Simulation summary

Q: What does r²SCAN molecular dynamics give for the recoil ejection of SiF from the surface of Si(110) with singly terminated top-layer atoms (0.8 per nm² carrying F instead of H, any others keeping H) (single trajectory, recoil energy 10.1 eV, whole SiF group kicked along the outward surface normal, 3 Si–Si bonds to the surface, group's Si atom 1.31 Å below the topmost atom, 1.25 nm² cell, 0 K)?
A: The magnetic moment within the SiF's atomic spheres (at 93.6 fs) is 0.14 μB and the magnetic moment within the SiF's atomic spheres (at 120.6 fs) is 0.29 μB.